an unsupported 6-cation-layer (001) slab cleaved from ferroelectric o-ZrO₂ (Pca21) (polar along c, 1×2 lateral cell, O²⁻ excess on the positive face and equal deficit on the negative face, each 1 per 53 Å²) was studied in HSE06 on r2SCAN+rVV10 geometries (remark: not checked against measurements; the k-mesh can miss a band edge), where its depth of the bulk conduction band minimum below the vacuum level of the positive polar face equals 2.66 eV and its electron affinity from the bulk CBM at the negative polar surface equals 3.24 eV.
Within one-shot HSE06 on r2SCAN+rVV10 orbitals and geometries, a substrate-free HfO₂ film 5 cation layers thick, cut parallel to the (110) plane of the monoclinic P21/c crystal (clean slab) (remark: not checked against measurements; the k-mesh can miss a band edge) is found to have a bulk-based electron affinity of the surface with the higher vacuum level of 1.24 eV and an electron affinity χ of the lower-E_vac face, referenced to the bulk conduction band minimum of 1.20 eV.
an unsupported 8-cation-layer (101) slab cleaved from ferroelectric o-Hf₀.₅Zr₀.₅O₂ (Pca21) (polar axis c, Hf and Zr in alternate planes, in-plane lattice relaxed, with areas as cut, with 1 × (OH⁻ added on the positive face and H⁺ added on the negative face) per 37 Å² cell) was studied in HSE06 on r2SCAN+rVV10 geometries (remark: not checked against measurements; sensitive to the arrangement of H; the k-mesh can miss a band edge), where its depth of the bulk conduction band minimum below the vacuum level of the positive polar face equals 1.28 eV and its electron affinity from the bulk CBM at the negative polar surface equals 1.27 eV.